Formula & System & Functional & Remark & E$_{TS}$ − E(gas-phase reactant) [eV] \\
\hline
bond-breaking step RuO$_{2}$* → RuO* + O* on iodine-precovered ruthenium (0001), 5.9 I nm⁻² & 1.02 nm² cell & optB88-vdW//rev-vdW-DF2 & the same calculation in rev-vdW-DF2 missed its lab check on clean surfaces' barriers; the barrier may be too high, as the path starts above the reactants' lowest state; any barrier to entering the layer is left out & -3.65 \\